Calculated properties

rhombohedral Mg2SnSiO6 (R3); PBEsol; crystallographic density Dx 4.924 g/cc; ⟨dNN⟩ 1.878 angstrom; unit-cell parameter a 5.051 angstrom; unit cell dimension c 13.34 angstrom; mean Mg–neighbor distance (3 nearest neighbors) 2.018 angstrom
tetragonal Mg4SSe2Te (I-42m); PBE; crystallographic density Dx 3.128 g/cc; ⟨dNN⟩ 2.551 angstrom; unit-cell parameter a 6.057 angstrom; unit cell dimension c 12.01 angstrom; mean Mg–neighbor distance (4 nearest neighbors) 2.619 angstrom
Zn4TeSeS2 (Cm), 1 + 1 superlattice; r2SCAN; crystallographic density Dx 4.915 g/cc; ⟨dNN⟩ 2.394 angstrom; unit-cell parameter a 14.78 angstrom; lattice constant b 3.993 angstrom; unit cell dimension c 6.885 angstrom; lattice angle β of the conventional cell 117.7 deg
monoclinic AuCuPd (P2/m), (1+1) SL; PBEsol; crystallographic density Dx 14.04 g/cc; ⟨dNN⟩ 2.593 angstrom; unit-cell parameter a 4.565 angstrom; lattice constant b 2.895 angstrom; unit cell dimension c 6.617 angstrom; lattice angle β of the conventional cell 97.07 deg
orthorhombic Co2Pd2BiSbAs2 (Pmm2), (2+2) SL; r2SCAN; crystallographic density Dx 9.594 g/cc; ⟨dNN⟩ 2.506 angstrom; unit-cell parameter a 3.795 angstrom; lattice constant b 5.424 angstrom; unit cell dimension c 13.64 angstrom; mean Sb–neighbor distance (6 nearest neighbors) 2.625 angstrom
monoclinic Cu2ZnSnSe2S2 (C2), (1+1) SL; PBEsol; crystallographic density Dx 5.265 g/cc; ⟨dNN⟩ 2.334 angstrom; unit-cell parameter a 7.779 angstrom; lattice constant b 11.06 angstrom; unit cell dimension c 5.509 angstrom; lattice angle β of the conventional cell 134.8 deg
monoclinic ordered TaSe1.75S0.25 (Cm); PBE+D3(BJ); crystallographic density Dx 8.548 g/cc; ⟨dNN⟩ 2.559 angstrom; unit-cell parameter a 25.92 angstrom; lattice constant b 3.406 angstrom; unit cell dimension c 5.914 angstrom; lattice angle β of the conventional cell 103.1 deg
hexagonal BaP2 (P6/mmm); PBE; crystallographic density Dx 4.474 g/cc; ⟨dNN⟩ 2.784 angstrom; unit-cell parameter a 4.294 angstrom; unit cell dimension c 4.631 angstrom; mean P–neighbor distance (3 nearest neighbors) 2.479 angstrom